Within PBEsol, structurally amorphous Ta36Si54N10 (melt-quenched) (remark: a learned potential made the glass) is found to have a shortest N–N nearest-neighbor distance of 2.49 angstrom, a minimum N–Ta interatomic distance of 1.98 angstrom, a minimum N–Si interatomic distance of 1.75 angstrom, a shortest Ta–Ta nearest-neighbor distance of 2.75 angstrom, a minimum Ta–Si interatomic distance of 2.44 angstrom and a shortest Si–Si nearest-neighbor distance of 2.26 angstrom.
Within rev-vdW-DF2//r2SCAN+rVV10, the etch step (*N)2(*NH)SiBr + HF(g) + H2O(g) → (*N)2SiBrF···*NH2 + H2O(g) (HF adding across the Si-N back bond (to *NH), with H2O as the proton's relay) on β-Si3N4(0001) with 6.0 NH2 and 6.0 NH per nm² (1.50 nm² cell) (remark: r2SCAN+rVV10 missed its lab check on barriers; other bonds change too; the product isn't quite the equation's) is found to have a reverse barrier height measured from the adsorbed product state of 2.06 eV.
Within PBEsol on HSE06 geometries, Co_{Si} in silicon (charge -1, spin 1, about Cs symmetry, nucleus: Co with 4 Si at 2.31 to 2.33 Å, part of the defect and with the most spin) (remark: not checked against measurements) is found to have a ⁵⁹Co nuclear quadrupole coupling constant of 44.0 MHz.
Within r2SCAN with half a core hole, an O atom (neighbours Ga at 1.81 Å (which has 4 O), Zn at 1.99 Å (5 O), Zn at 2.03 Å (4 O)) in non-crystalline In–Ga–Zn oxide with [In]:[Ga]:[Zn] = 1:3:2 (defect-free, quenched sample 1, rearranged to a lower form, 1 eV broadening, energy scale calibrated to ZnO's measured peak) (remark: such values missed their lab check; a learned potential made the glass) is found to have a leading-edge position of the O K-edge XAS at σ_abs = 0.25 Mb of 531.48 eV, an O K-edge XAS intensity-weighted average energy (IWAE, 528–548 eV) of 538.92 eV, an oxygen K-edge absorption peak energy (1st of 2 peaks) of 534.8 eV and an absorption peak position E_peak at the O K edge (peak 2 of 2) of 540.7 eV.
A C atom (in a molecule with no bond to the surface; bonded to 2 O and C) of intact adsorbed CF3COOH on amorphous SiO2 with a surface OH density of 4.1 nm⁻² (coverage 0.69 per nm²) was studied in PBEsol ΔSCF on r2SCAN+rVV10 geometries (remark: its lab check passed, but had no case like this; one small patch, and a learned potential made the glass; the surface is metastable, as it has a lower form), where its C 1s binding energy (referenced to the vacuum level of the adsorbate-free surface, calibrated to one measured line) equals 295.49 eV.
Within LAK on r2SCAN geometries, an O atom (bonded to 2 In and 2 Zn; 3.76 Å from the defect) at interstitial H (charge -1; as a hydroxyl; nearest metals Zn at 2.3 Å, Ga at 2.3 Å, Zn at 2.6 Å, Zn at 2.7 Å and In at 2.7 Å) in amorphous In-Ga-Zn oxide (In:Ga:Zn = 4:2:3) (remark: such values missed their lab check; a learned potential made the glass; metals trap two of the electrons, and in HSE06 such forms are almost never as stable as charge +1) is found to have a ¹⁷O quadrupolar coupling constant C_Q of 2.41 MHz.
Within B3LYP-D4/C-PCM, the aqueous cleavage of the Si-N bond of Si(SiH3)(NH2)2-NHSiH3 (a cluster model of silicon-rich nitride) by OH⁻ (3 further explicit waters, etchant at 1 mol/L, associative path) (remark: this method missed its lab check; ωB97M-V's Si-N barriers are far below those from measured etch rates) is found to have an increase in Gibbs energy at 25 °C across the pair of points setting the barrier in ωB97M-V of 67.8 kJ mol⁻¹.
gaseous CoCl2(AsH3) (name: (arsine)dichlorocobalt) was studied in ωB97M-V//ωB97X-D3(BJ) (remark: not checked against measurements; a ground state's spin is unsure), where its adiabatic ionisation energy equals 9.35 eV.
Within RPBE//rev-vdW-DF2, the reaction 13/3 AlH3(N(CH3)3)(g) + TiBr4(g) → Al3Ti(s) + 4/3 AlBr3(g) + 13/3 N(CH3)3(g) + 13/2 H2(g) (remark: this method missed its lab check, putting depositions too far uphill) is found to have a ΔE_elec of reaction of -1.58 eV, a reaction free energy at 200 °C with each gas at 1 bar of -5.69 eV, a reaction free energy at 300 °C with each gas at 1 bar of -6.49 eV and a reaction free energy at 400 °C with each gas at 1 bar of -7.29 eV.
A C atom (in C5HF6O2, which has no bond to the surface; bonded to O and 2 C; one of 2 alike) of reacted hexafluoroacetylacetone (enol) (split into C5HF6O2 (with no bond to the surface) and H (on O)) on α-Al2O3 (0001) (hydroxylated, bridging OH: 15.3 nm⁻²) (coverage 0.73 per nm²) was studied in PBEsol ΔSCF on r2SCAN+rVV10 geometries (remark: not checked against measurements; other products may be lower; less sure, as electrons probably drifted into a level that the hole pulls down), where its C 1s core-electron binding energy (CEBE) shift relative to C attached to O and 2 C in hexafluoroacetylacetone vapor, with heavy neighbors 1.23, 1.43 and 1.54 Å away equals -2.84 eV.
Within LAK on r2SCAN geometries, an O atom (bonded to 1 In and 3 Zn; 3.91 Å from the defect) at an O vacancy (charge +2; the missing O was bonded to 4 Zn; nearest metals Zn at 2.0 Å, Zn at 2.4 Å, Zn at 2.4 Å, Zn at 2.5 Å and Zn at 3.2 Å) in non-crystalline In-Zn oxide of metal composition In:Zn = 1:5 (remark: such values missed their lab check; a learned potential made the glass; includes a lasting rearrangement of the glass) is found to have a ¹⁷O quadrupolar coupling constant C_Q of 2.33 MHz.
Within LDA on r2SCAN geometries, the coherent twin boundary through the anions on (111) in NbC [Fm-3m] (remark: not checked against measurements) is found to have a fault energy per unit area of 749 mJ/m².
Within DD-r2SCAN, Ti_{Ge} in germanium (net spin 1 μB at charge -1 and 2 μB at charge -2, in a metastable form at charge -1) (remark: it has rearranged away from the named sites; a lower state was found; one charge would lose its carrier to a band; this level is far from its measurements) is found to have a mass-weighted atomic displacement between the relaxed -1 and -2 charge states of 1.96 amu^½ Å and a maximum atomic displacement between charge states -1 and -2 of 0.09 angstrom.
the H3PO4-assisted hydrolysis of the Si–N bond of Si(OH)2-NH in the Si(OH)2NH(SiH2NH)3 ring (a silicon nitride cluster model) in aqueous solution (3 further explicit waters, etchant at 1 mol/L, an alternative to the lowest path found, associative path) was studied in LC-ωPBE-D3(BJ)/SMD//B3LYP-D4 (remark: this method missed its lab check; ωB97M-V's Si-N barriers are far below those from measured etch rates), where its ΔG‡(25 °C, largest rise from reactants or any earlier minimum) equals 49.2 kJ mol⁻¹.
An O atom (bonded to 3 Ga; 3.91 Å from the defect) at an O vacancy (charge 0; the missing O was bonded to 3 Ga; nearest metals Ga at 1.3 Å, Ga at 1.7 Å, Ga at 2.4 Å, Ga at 3.3 Å and Ga at 3.7 Å) in am-Ga2O3 was studied in r2SCAN (remark: such values missed their lab check; a learned potential made the glass), where its ¹⁷O quadrupolar coupling constant C_Q equals 7.14 MHz and its quadrupolar asymmetry parameter ηQ equals 0.17.
Within PBEsol (partly with r2SCAN force constants) + T-matrix and Boltzmann transport, H on O's site in wurtzite BeO [P63mc] (charge +1, no free-carrier scattering, averaged over directions) (remark: the same calculation in r2SCAN missed its lab check on dopants that give free carriers; the defect's scattering is probably a little low) is found to have a lattice thermal conductivity (LTC) with 1 × 10^17 defects/cm^3 at T = 300 K of 371 W/mK, a lattice thermal conductivity κL (300 K, 1e18 defects/cm³) of 367 W/mK, a κ_lat(300 K) at a defect concentration of 1×10¹⁹ cm⁻³ of 336 W/mK, a lattice thermal conductivity at 300 K for a defect concentration of 1 × 10²⁰ cm⁻³ of 205 W/mK and a lattice thermal conductivity (LTC) with 1 × 10^21 defects/cm^3 at T = 300 K of 77.1 W/mK.
One impact of a neutral 8 eV He atom on bare W(100) (incident along the normal, on a line that passes 1.45 Å from W at the top and 1.70 Å from W at the top, slab at 0 K, depths below the host's highest atom, negative above it) was studied in r2SCAN molecular dynamics (remark: one trajectory, not a mean), where its potential energy change ΔV at 24.2 fs along the trajectory equals 6.27 eV, its potential energy change ΔV at 27.6 fs along the trajectory equals 4.44 eV, its potential energy change ΔV at 36.5 fs along the trajectory equals 1.83 eV, its potential energy change ΔV at 43.8 fs along the trajectory equals 0.43 eV, its potential energy change ΔV at 47.3 fs along the trajectory equals 0.35 eV and its potential energy change ΔV at 54.3 fs along the trajectory equals 0.36 eV.
Within r2SCAN, Ca and Hf co-doped wurtzite GaN (25% and 25% of cation sites, respectively) (stress-free, one quasi-random Ga24Ca12Hf12N48 cell) (remark: the same calculation in r2SCAN+rVV10 missed its lab check) is found to have an εxx^∞ (x ⊥ c) of 5.72 and an ε∞,∥ of 5.87.
An O atom (bonded to 2 Ga and 1 Zn at 1.84 to 1.95 Å) in amorphous In-Ga-Zn oxide (In:Ga:Zn = 1:3:6) (defect-free, quenched sample 2) was studied in HSE06 on r2SCAN geometries (remark: such values missed their lab check; a learned potential made the glass), where its ¹⁷O quadrupolar coupling constant C_Q equals 4.95 MHz.
A surface Ir atom (bonded to 9 Ir, and to N of the adsorbate; 1.0 Å below the adsorbate-free surface's top heavy atom; one of 2 alike) beside intact adsorbed Zr(NMe2)4 on Ir(111), with a quarter layer of O in fcc hollows (2×2) (coverage 0.98 per nm²) was studied in r2SCAN on r2SCAN+rVV10 geometries, where its Bader atomic charge q(Ir) in the electronic ground state equals 0.16 e and its Bader charge on Ir in the core-hole state, including the charge of the hole equals -0.01 e.
Within PBEsol (partly with r2SCAN force constants) + T-matrix and Boltzmann transport, F_{i} in carbon [Fd-3m, cubic] (charge +1, no free-carrier scattering, 1e20 defects/cm³, 300 K, relaxation-time approximation) (remark: the same calculation in r2SCAN missed its lab check on dopants that give free carriers; from a small supercell, whose images affect the defect strongly; rough, as an atom is too loosely held to be harmonic) is found to have a vibrational frequency below which modes carry 50% of the phonon heat flux of 7.2 THz and a phonon mean-free-path threshold below which 50% of heat conduction occurs of 1100 nm.
Within r2SCAN on r2SCAN+rVV10 geometries, a proton bound to O at the head-to-tail 90° domain wall on (011) in polar orthorhombic (Pca21) HfO2 (a twin that exchanges b and c, by the operation (a,c,b), charge +1, defect at (0.25, 0.75, 0.75) of the non-polar parent's cell, 3-fold O site, one defect per 74 Å² of wall, wall moving with oxygen staying in its cation tetrahedron) (remark: not checked against measurements; the periodic cell distorts the wall's potential step; the wall slides freely from some places; uncorrected for its images' field, which can attract the wall) is found to have a highest overall energy barrier for domain-wall motion past the defect in the easier direction of 0.394 eV and an overall energy barrier for the domain wall to pass the defect, harder direction of 0.635 eV.
the pre-reaction complex of the gas-phase oxidative addition PtCl2(CO)2 + N2H4 → Pt(NH2)2Cl2(CO)2 (singlet) was studied in ωB97M-V//ωB97X-D3(BJ) (remark: not checked against measurements), where its enthalpy relative to the separated reactants at 298 K equals -28.3 kJ mol⁻¹.
oxygen vacancy in low-density amorphous InGaZnO4 (5.53 g/cm³) (168-atom sample no. 3) was studied in DD-PBE0 + transition-state theory with r2SCAN prefactors (remark: a learned potential made the glass; not checked against measurements; corrected for the glass's own relaxation), where its activation energy of the defect diffusion coefficient, charge +2, 100–400 °C equals 1.23 eV and its log D0 (base 10, D0 in cm²/s) from the Arrhenius relation D = D0 exp(-Ea/kT), q = +2, 100 to 400 °C equals -2.0.
Be_{i} in baddeleyite-type hafnia (in the lowest form on its migration path) was studied in r2SCAN (remark: a rival form or path lies close; not checked against measurements), where its Ω_rel for q = +2 with EF at the valence-band maximum equals 0.5 Å³ and its relaxation volume for q = +2, EF at the CBM equals 2.2 Å³.
Within r2SCAN, an excess K atom in non-crystalline WN (relaxed from the largest voids, mean over sites) (remark: not checked against measurements; a learned potential made the glass) is found to have a solution energy relative to bulk K of 1.11 eV.
an SnS-type monolayer of SnSe (at -4% biaxial strain, relaxed from a polar start) was studied in r2SCAN (remark: not checked against measurements), where its VBM energy with the top-side vacuum level set to zero equals -4.397 eV and its conduction band edge with respect to the vacuum level above the slab equals -3.272 eV.
Within ωB97M-V//r2SCAN+rVV10, the reaction SiH3(g) + H* → SiH4(g) (abstraction by a radical) at a surface C atom at a step's edge on H-covered 4H-SiC(0001) with bilayer steps (2.62 nm² cell) (remark: r2SCAN+rVV10 missed its lab check on barriers; a barrierless path may exist) is found to have a forward reaction barrier from the adsorbed state of 0.77 eV, an ETS relative to separated reactants of 0.54 eV, an activation energy of the reverse reaction starting from the adsorbed products of 0.33 eV and an Ea,overall incl. desorption (largest energy increase from any state to a later one) of 0.77 eV.
Within HSE06, F_{i} in magnesium aluminum oxide spinel is found to have a nearest-neighbour F–Mg distance, charge state -1 of 1.77 angstrom.
(In, Ta):HfO2, antipolar orthorhombic Pbca, In/(all cations) = 12.5%, Ta/(all cations) = 12.5% (stress-free, one quasi-random Hf24In4Ta4O64 cell) was studied in r2SCAN+rVV10, where its ECN of O equals 3.4 and its average bond length of O equals 2.123 angstrom.
Within RPBE ΔSCF on r2SCAN+rVV10 geometries, a C atom (bonded to H and 2 C; one of 4 alike) of intact adsorbed benzotriazole on clean (110) surface of NiAl (coverage 1.08 per nm²) (remark: not checked against measurements) is found to have a core-level C 1s binding-energy shift (relative to C bonded to H and 2 C in gaseous benzotriazole, 1.38 and 1.40 Å from its heavy neighbours, after adding the adsorbate-free surface's work function) of -1.38 eV.
The reaction [CH3O]* + Mo(NtBu)2(NMe2)2 → NMe2* + [CH3O]Mo(NtBu)2(NMe2) (Mo(NtBu)2(NMe2)2 = bis(tert-butylimido)bis(dimethylamido)molybdenum) at a full inhibitor layer of trimethoxy(propyl)silane (bound by Si(nPr)(OMe)3 → SiC5H13O2* + CH3O*; 1.7 per nm²) on bare TiN(100) (1.78 nm² cell, gas at 10 Pa) was studied in transition-state theory on optB88-vdW//r2SCAN+rVV10 (remark: not checked against measurements; a higher saddle may lie on the way; an unconfirmed saddle; its electronic state is in doubt; with estimated vibrations), where its Arrhenius activation energy of the reaction from the adsorbed state at 250 °C equals 1.81 eV and its log10 of the forward rate constant from the adsorbed state (s⁻¹) at 250 °C equals -8.9.